According to r2SCAN+U, GeO3Rb2 (space group #36) has a formation energy of -1.94 eV/atom.